formula, space group, system, functional, remark, "shortest Cl–Ru bond length, q = -1 [Å]", chlorine displacement from the lattice site in the -1 charge state [Å]
FeSi-type RuSi, P213, Cl on Si's site, DD-RSH-CAM, this charge state isn't settled, 2.25, 0.26